Computed values

r2SCAN gives a (001) film of IrNiO4 (about 10 Å thick (on the ordered crystal's own axes)) a magnetic moment of 0.16 μ_B/atom.
HSE06 predicts that AlGa3Mn3O12Y in R-3, rhombohedral (remark: not the ground state) has a magnetic moment of 0.60 μ_B/atom.
PBEsol predicts that a thin film exposing the (010) face of Co2IrW (~9 Å thick ({10-10} of the parent hexagonal lattice), outermost Ir replaced by Rh) (remark: doubtful) has a magnetic moment of 0.27 μ_B/atom.
PBEsol predicts that LuO8ScV3 in Cm, monoclinic has a magnetic moment of 0.38 μ_B/atom.
HSE06 predicts that a (100) slab of AsSU in P4/nmm, tetragonal (film thickness 9.5 Å) has a magnetic moment of 0.86 μ_B/atom.
r2SCAN predicts that the (110) surface of IrCoGe2 in P4/mmm (8.2 Å film) has a magnetic moment of 0.26 μ_B/atom.
PBEsol+SOC gives an ultrathin sheet of HfS6VZr in R3, rhombohedral (1-layer) a magnetic moment of 0.11 μ_B/atom.
r2SCAN gives CuGdIn in P-62m, hexagonal (remark: doubtful: it relaxed to a cell whose proportions differ from the given one's by over 8%) a magnetic moment of 2.57 μ_B/atom.
HSE06 gives the (100) surface of NiSb2O6 in P42/mnm (7.0 Å film) a magnetic moment of 0.22 μ_B/atom.
PBEsol gives a thin film exposing the (110) face of CuPd2V (approximately 8 Å thick, with Ni on the outermost Cu sites) a magnetic moment of 0.27 μ_B/atom.
r2SCAN gives Al3Mn in P4_2/mnm, tetragonal a magnetic moment of 0.25 μ_B/atom.
PBEsol gives Ir2NiPt2 in C2/m, monoclinic a magnetic moment of 0.06 μ_B/atom.
PBEsol predicts that a thin film exposing the (001) face of CuNi (approximately 12 Å thick, with Ag on the outermost Cu sites) has a magnetic moment of 0.13 μ_B/atom.
HISS gives a (11-20) slab of Cu3Ni2Pt in P3m1, trigonal (film thickness 7.8 Å) (remark: doubtful: the run may have ended in a false, metastable or unconverged electronic or spin state) a magnetic moment of 0.32 μ_B/atom.
HSE06 predicts that a thin film exposing the (010) face of MgNi5 (approximately 11 Å thick, with Au on the outermost Ni sites) has a magnetic moment of 0.33 μ_B/atom.
vdW-DF-cx gives a (110) slab of CoNiSi in Pnma, orthorhombic (film thickness 5.9 Å) a magnetic moment of 0.31 μ_B/atom.
PBEsol gives a thin film exposing the (110) face of Hf3Pt2Sc (thickness ≈ 8 Å, indices referred to the ordered cell, Ti substituted for the outermost Sc) a magnetic moment of 0.10 μ_B/atom.
r2SCAN gives As8CrReRh6 in Cm, monoclinic a magnetic moment of 0.12 μ_B/atom.
LDA predicts that a (110) slab of CoIr4 in I4/m, tetragonal (film thickness 8.4 Å) has a magnetic moment of 0.29 μ_B/atom.
PBEsol gives the (0001) surface of Sr3MnN3 in P63/m (10.4 Å film) a magnetic moment of 0.14 μ_B/atom.
PBEsol predicts that a (110) slab of CuMnPt3 in Cmcm, orthorhombic (film thickness 7.6 Å) (remark: not the ground state) has a magnetic moment of 0.86 μ_B/atom.
PBEsol predicts that Ag2Cu6Ni3Rh in I4mm, tetragonal has a magnetic moment of 0.09 μ_B/atom.
r2SCAN gives a (10-11) slab of plutonium(III) oxysulfide (Pu2O2S) in P-3m1, trigonal (film thickness 8.8 Å) (remark: doubtful: the cell isn't fully relaxed) a magnetic moment of 2.00 μ_B/atom.
r2SCAN predicts that a (110) slab of B2 zirconium cobalt (film thickness 6.7 Å) (remark: not the ground state) has a magnetic moment of 0.23 μ_B/atom.